Calculated properties

* product complex of the gas-phase ligand exchange Al(N(CH3)2)3 + Si2H6 → AlH(N(CH3)2)2 + CH3N(CH3)SiH2SiH3, total electron spin 0: ωB97X-D3(BJ) length of the Al–N bond that is cleaved in the reaction 2.03 Å, Mayer bond index of the Al-N bond that the reaction cleaves 0.52, length of the Si–H bond that is cleaved in the reaction 3.47 Å, Mayer bond index of the Si-H bond that the reaction cleaves 0.00, separation of the aluminum and hydrogen atoms between which the reaction forms a bond 1.60 Å, Mayer bond order of the new Al–H bond made by the reaction 1.02
* amorphous Ga-Zn oxide (Ga:Zn = 2:1), 14 O atoms (those within 4 Å of the defect) at an O vacancy (charge +2; the missing O was bonded to 2 Ga and 2 Zn; nearest metals Ga at 2.1 Å, Ga at 2.3 Å, Zn at 2.4 Å, Zn at 2.7 Å and Ga at 3.6 Å): r2SCAN meta-GGA (remark: not checked against measurements; a learned potential made the glass; without the cell's charged background, about 0.2 eV higher per unit of positive charge) mean initial-state ΔE_B(O 1s) relative to the same atoms with no defect 0.32 eV
* clean Ru(0001) surface, band of the bend of CH bonded to two C and N (the higher in wavenumber of 2 such; 2 modes per cell) at the reacting site after the step SiH3(NiPr2) → SiH3* + NiPr2*, lateral cell size 1.0 nm²: rev-vdW-DF2 (remark: such values missed their lab check in r2SCAN+rVV10; the product may have lower forms) intensity-weighted average harmonic wavenumber 1297 cm^-1
* gaseous Ru(EtCp)(CO)2, name: dicarbonyl(ethylcyclopentadienyl)ruthenium: binary-encounter-Bethe (BEB) theory on G0W0 levels//ωB97X-D3(BJ) (remark: not checked against measurements) σ_ion (total, electron impact, 8 eV) 0.121 Å², σ_ion (total, electron impact, 10 eV) 0.983 Å², σ_ion (total, electron impact, 12 eV) 2.41 Å², σ_ion (total, electron impact, 15 eV) 5.10 Å², σ_ion (total, electron impact, 20 eV) 11.3 Å², σ_ion (total, electron impact, 30 eV) 20.4 Å²
* bare MgO(100), ordered monolayer of the sulfonic acid C8H18O3S (R-SO3H → RSO3* + H*, R = octyl, H* on a surface anion), 3.79 molecules per nm², 1 per cell: rev-vdW-DF2 (remark: not checked against measurements) reaction energy per molecule relative to the uncoated surface and gas-phase molecules (negative = favorable) -2.29 eV, reaction energy per unit area relative to the uncoated surface and gas-phase molecules (negative = favorable) -8.7 eV/nm²
* polar o-phase (Pca21) Hf0.5Zr0.5O2 (001) film with 6 layers of metal ions and vacuum on both sides, adsorbed OH⁻/H⁺ pairs at 1 per 26 Å² (anion on the positive face, cation on the negative), alternately stacked Hf and Zr planes, polar direction parallel to c: LDA on r2SCAN+rVV10 geometries (remark: not checked against measurements; rough, as the bare film leaves this phase) ΔE per surface charge pair added by H2O uptake, vs. the bare slab (negative if favorable) -1.429 eV
* W(110)/a-Al2O3/W(110) stack with 6.2 extra O atoms per nm², Al atom (bonded to 5 O at 1.81 to 1.95 Å; bonded to the added O; 3.0 Å into the amorphous Al2O3 from the electrode's outer plane) at interstitial O (1.3 Å outside the electrode's outer plane) in a stack: PBEsol ΔSCF on r2SCAN geometries (remark: atoms' shifts narrowly missed their lab check; one small model of the interface; the stack has a lower, rebuilt form; the frozen core made Al's shifts 12% off in test molecules) E_B(Al 2p, with defect) − E_B(Al 2p, same atom without defect) 0.37 eV, initial-state Al 2p binding energy shift relative to the same atom in the defect-free structure -0.13 eV, Al 2p chemical shift due to final-state effects, relative to the same atom in the defect-free system 0.50 eV
* hydroxylated m-ZrO2(-111) at a bridging OH coverage of 4.5 nm⁻², C atom (in C7H12NZr; bonded to 3 H and N; one of 2 alike) of the adsorbed product of the step O-Zr(C5H5)(NMe2)2* → O-ZrH(C5H5)(NMe2)* + MeN=CH2 (earlier: ZrCp(NMe2)3 binds at O-H and loses NMe2 as HNMe2), 0.75 nm⁻² coverage: PBEsol ΔSCF on r2SCAN+rVV10 geometries (remark: not checked against measurements; the product may have lower forms) C 1s core-level shift relative to C bonded to 3 H and N in gas-phase ZrCp(NMe2)3 -0.78 eV
* 4H-SiC (P63mc), C on Si's site next to interstitial C, in its lowest form at each charge: DD-r2SCAN (remark: not checked against measurements) (2+/+) thermodynamic transition level above the valence band edge 1.16 eV, shift per unit pressure of the (+2/+1) defect level measured from the valence band edge, E_T − E_V 2 meV/GPa, d(E_C − E_T)/dp, +2/+1 level 1 meV/GPa
* reaction Si3H8* → SiH3SiHSiH3* + H* on Si-terminated IrSi(011) (axes b < a < c) precovered with 2.5 CH2CHCH2 per nm², simulation cell of 1.57 nm² in the surface plane: optB88-vdW//rev-vdW-DF2 (remark: the same calculation in rev-vdW-DF2 missed its lab check on clean surfaces' barriers; the layer rearranges into a higher form than its reference, and a lower one may exist) energy of the activated complex relative to the reactant in the gas phase 0.46 eV
* diffusion of the pair of substitutional Ag and a vacancy on Al sites along the Σ5 (210)[001] symmetric tilt grain boundary in L12 Al3Sc: r2SCAN meta-GGA (remark: not checked against measurements) E_seg relative to the same defect in bulk Al3Sc (negative = bound) -1.45 eV
* GaN(10-10) surface passivated with one fluorine atom on every top-layer gallium and one hydrogen atom on every top-layer nitrogen, etch step *NH + HI(g) → I (on 1 Ga) + *NH-H (HI splitting its H-I bond), periodic slab with a lateral area of 0.99 nm²: r2SCAN+rVV10 ZPE correction to the activation energy from the adsorbed state -0.06 eV, vibrational zero-point correction to the saddle-point energy relative to the infinitely separated reactants -0.03 eV, zero-point energy correction to the adsorption energy prior to reaction 0.03 eV, change in zero-point energy from the separated reactants to the product 0.16 eV
* reactant complex of the gas-phase abstraction Ni(acac)2 + NH2 → Ni(CH3C(O)CHC(CH2)O)(acac) + NH3, quartet; acac: acetylacetonate: PBE0-D3(BJ)//ωB97X-D3(BJ) (remark: not checked against measurements; a ground state's spin is unsure) ΔH_298 with respect to the isolated reactants -66.6 kJ mol⁻¹
* cubic tungsten (W) (Pm-3n, no. 223), C–vacancy complex, ground-state W site, vacancies at equilibrium, 1 bar CH4 + 1 bar H2, ignoring compound formation: r2SCAN meta-GGA (remark: not checked against measurements) log10 of the equilibrium concentration of dissolved C in atoms per host atom at 100 °C -59.1, log10 of the equilibrium concentration of dissolved C in atoms per host atom at 400 °C -30.0, log10 of the equilibrium concentration of dissolved C in atoms per host atom at 800 °C -16.3
* trigonal tantalum hemicarbide (Ta2C) (P-3m1, no. 164), In interstitial migration: r2SCAN meta-GGA indium Bader net charge in the minimum-energy state -0.44 e, μ(In) in the lowest-energy state 0 μB, ground-state relaxation volume 21.8 Å³, closest In-Ta contact in the lowest-energy structure 2.47 Å, closest In-C contact in the lowest-energy structure 2.65 Å
* solid Fe(C17H29)(C17H23) (C17H29 has SMILES CC(C)(C)c1cc(C(C)(C)C)[c-](C(C)(C)C)c1, C17H23 has SMILES CC(C)(C)c1c[c-](C(C)(C)C)c2ccccc12), molecular crystal, SG P21/c, 4 f.u./primitive cell: r2SCAN+rVV10//rev-vdW-DF2 (remark: the same calculation in rev-vdW-DF2 missed its lab check on differences between like compounds) vibrationless sublimation energy Δ_subE at 0 K 153.0 kJ mol⁻¹, enthalpy of sublimation at 298 K, estimated as the static sublimation energy minus 2RT 148.1 kJ mol⁻¹